tetragonal intermetallic EuMgBi$_{2}$ [I4/mmm, No. 139] | SevenNet-0 (machine-learned potential) | ΔE$_{f}$ -0.59 eV atom⁻¹
trigonal intermetallic PtAuPb$_{2}$ [P$\bar{3}$m1, No. 164] | PET-OMat-S (machine-learned potential) | ΔE$_{f}$ -0.15 eV atom⁻¹
monoclinic H$_{2}$HgF$_{4}$ [C2/m, No. 12] | rev-vdW-DF2 | ΔE$_{f}$ -1.50 eV atom⁻¹
AgScS2 [P3m1] | r²SCAN+rVV10 | ΔE$_{f}$ -1.49 eV atom⁻¹
monoclinic Hf$_{2}$Ti$_{2}$S$_{5}$Se$_{3}$ [Pm, No. 6] | TM (remark: doubtful: it includes the strain energy of another functional's geometry) | ΔE$_{f}$ -1.43 eV atom⁻¹
hexagonal Co$_{3}$Ge (cobalt germanide) [P6$_{3}$/mmc, No. 194] | GGA-PBEsol | ΔE$_{f}$ -0.11 eV atom⁻¹
orthorhombic intermetallic FeCoPtNi$_{5}$ [Pmm2, No. 25] | WC (remark: doubtful: it includes the strain energy of another functional's geometry) | ΔE$_{f}$ -0.06 eV atom⁻¹
cubic Pd$_{6}$BBi$_{2}$ [Fm$\bar{3}$m, No. 225] | TM | ΔE$_{f}$ -0.28 eV atom⁻¹
orthorhombic intermetallic Mn$_{2}$Li$_{5}$Ga [Pbam, No. 55] | r2SCAN meta-GGA | ΔE$_{f}$ 0.00 eV atom⁻¹
hexagonal intermetallic Hf$_{6}$PdGa$_{2}$ [P$\bar{6}$2m, No. 189] | PET-OMat-S (machine-learned potential) | ΔE$_{f}$ -0.40 eV atom⁻¹
monoclinic LaLuCl$_{2}$Br$_{4}$ [C2, No. 5] | r2SCAN meta-GGA (remark: doubtful: it includes the strain energy of another functional's geometry) | ΔE$_{f}$ -2.40 eV atom⁻¹
MgTi2B6 [P6/mmm] | PET-OMat-S (machine-learned potential) | ΔE$_{f}$ -0.70 eV atom⁻¹